Computed values

formula; case; theory; remark; result
amorphous Al2O3 between TiN(001) electrodes with 5.2 more O per nm²; "H on O's site (1.8 Å into the amorphous Al2O3 from the electrode's outer plane; nearest its centre are H at 0.0 Å, Al at 1.7 Å and Ti at 2.0 Å) in a stack"; PBEsol on r2SCAN geometries; "atoms' shifts narrowly missed their lab check; one small model of the interface; the stack has a lower, rebuilt form"; "initial-state Al 2p binding-energy shift caused by the defect (one atom 1.7 Å from the defect's centre) 0.20 eV; initial-state Ti 2p binding-energy shift caused by the defect (one atom 2.0 Å from the defect's centre) -0.32 eV; initial-state Al 2p binding-energy shift caused by the defect (one atom 2.5 Å from the defect's centre) -0.04 eV; initial-state O 1s binding-energy shift caused by the defect (mean over 2 atoms 2.7 Å from the defect's centre) 0.12 eV; initial-state N 1s binding-energy shift caused by the defect (one atom 2.8 Å from the defect's centre, the lower in value of 2 sorts there) 0.04 eV; initial-state N 1s binding-energy shift caused by the defect (one atom 2.8 Å from the defect's centre, the higher in value of 2 sorts there) 0.10 eV"
amorphous Al2O3 on amorphous InGa3Zn2O8; "O vacancy (charge +2; 5.2 Å into the amorphous Al2O3 from the interface; nearest its centre are Al at 2.2 Å, Al at 2.2 Å and O at 2.3 Å) in a stack"; PBEsol on HSE06 geometries; "atoms' shifts narrowly missed their lab check; one small model of the interface"; "initial-state Al 2p binding-energy shift caused by the defect (one atom 2.2 Å from the defect's centre, the lower in value of 2 sorts there) 0.72 eV; initial-state Al 2p binding-energy shift caused by the defect (one atom 2.2 Å from the defect's centre, the higher in value of 2 sorts there) 0.89 eV; initial-state O 1s binding-energy shift caused by the defect (one atom 2.3 Å from the defect's centre) 0.97 eV; initial-state Al 2p binding-energy shift caused by the defect (one atom 2.4 Å from the defect's centre) 0.47 eV; initial-state O 1s binding-energy shift caused by the defect (one atom 2.5 Å from the defect's centre, the lower in value of 2 sorts there) 0.99 eV; initial-state O 1s binding-energy shift caused by the defect (one atom 2.5 Å from the defect's centre, the higher in value of 2 sorts there) 1.07 eV"